DFT (r2SCAN) gives orthorhombic Sc<sub>2</sub>In<sub>3</sub>AlN<sub>6</sub> [Fmmm] (remark: doubtful) a m<sub>h</sub>* (harmonic average over directions) of 0.597 m₀.
PBE+U predicts that TiSiO4 [C2] (remark: doubtful) has a m<sub>h</sub>* (harmonic average over directions) of 1.691 m₀.
DFT (PBEsol) predicts that rhombohedral InAl<sub>3</sub>O<sub>6</sub> [R3] has a m<sub>h</sub>* (harmonic average over directions) of 2.117 m₀.
DFT (r2SCAN) predicts that orthorhombic Ba<sub>3</sub>SrHf<sub>2</sub>O<sub>8</sub> [Amm2] (remark: doubtful) has a m<sub>h</sub>* (harmonic average over directions) of 1.837 m₀.
DFT (LDA) predicts that tetragonal Pb<sub>2</sub>ZrTiO<sub>6</sub> [I4/m] has a m<sub>h</sub>* (harmonic average over directions) of 0.630 m₀.
DFT (PBE) predicts that CaMg2As2 [P-3m1] has a m<sub>h</sub>* (harmonic average over directions) of 0.242 m₀, an isotropic shear modulus μ (Hill approximation) of 35.88 GPa, a polycrystalline Young's modulus (Hill) of 86.94 GPa, an elastic stiffness constant C<sub>11</sub> of 101.9 GPa and an elastic stiffness constant C<sub>12</sub> of 33.07 GPa.
DFT (PBE) gives tetragonal LiBiSe<sub>2</sub> [P4mm] a m<sub>h</sub>* (harmonic average over directions) of 0.195 m₀.
GLLB-SC predicts that NaYS2 [R-3m] has a m<sub>h</sub>* (harmonic average over directions) of 0.693 m₀.